BaSrTh<sub>2</sub>O<sub>6</sub> [P2<sub>1</sub>/m], compare: mixture by LDA against the same mixture → formation energy with respect to competing phases (LDA) 82 meV atom⁻¹
Li<sub>5</sub>MnN<sub>4</sub> [Pmmn], compare: mixture by LDA against the same mixture → formation energy with respect to competing phases (LDA) -58 meV atom⁻¹
Ba2Cu3O4Br2 [I4/mmm], compare: mixture by LDA against the same mixture → formation energy with respect to competing phases (LDA) 13 meV atom⁻¹
Ca(ClO<sub>4</sub>)<sub>2</sub> (calcium perchlorate) [Fddd], compare: mixture by LDA against the same mixture → formation energy with respect to competing phases (LDA) -26 meV atom⁻¹
Mg<sub>5</sub>PbBi<sub>2</sub> [P-3m1], compare: mixture by LDA against the same mixture → formation energy with respect to competing phases (LDA) 19 meV atom⁻¹
Y2SbAs [R-3m], compare: mixture by LDA against the same mixture → formation energy with respect to competing phases (LDA) 16 meV atom⁻¹
CaCu5-type ThIr<sub>5</sub>, compare: mixture by LDA against the same mixture → formation energy with respect to competing phases (LDA) 50 meV atom⁻¹
CuF3 [R-3c], compare: mixture by LDA against the same mixture → formation energy with respect to competing phases (LDA) -119 meV atom⁻¹
PdCuSn [P6<sub>3</sub>/mmc], compare: mixture by LDA against the same mixture → formation energy with respect to competing phases (LDA) 175 meV atom⁻¹
Cu<sub>3</sub>ScAl<sub>4</sub>O<sub>12</sub> [Im-3], compare: mixture by LDA against the same mixture → formation energy with respect to competing phases (LDA) 25 meV atom⁻¹
K3O(N3) [P4/mbm], compare: mixture by LDA against the same mixture → formation energy with respect to competing phases (LDA) 45 meV atom⁻¹
NaLi<sub>5</sub>(CO<sub>3</sub>)<sub>3</sub> [P1], compare: mixture by LDA against the same mixture → formation energy with respect to competing phases (LDA) 17 meV atom⁻¹
Ni3SiSe [P21/m], compare: mixture by LDA against the same mixture → formation energy with respect to competing phases (LDA) 54 meV atom⁻¹
Sr<sub>3</sub>Sc<sub>2</sub>Si<sub>3</sub>O<sub>12</sub> [Ia-3d], compare: mixture by LDA against the same mixture → formation energy with respect to competing phases (LDA) -19 meV atom⁻¹
LaWO<sub>3</sub>N [Cc], compare: mixture by LDA against the same mixture → formation energy with respect to competing phases (LDA) 82 meV atom⁻¹
Pr<sub>3</sub>MgBi<sub>5</sub> [P6<sub>3</sub>/mcm], compare: mixture by LDA against the same mixture → formation energy with respect to competing phases (LDA) -2 meV atom⁻¹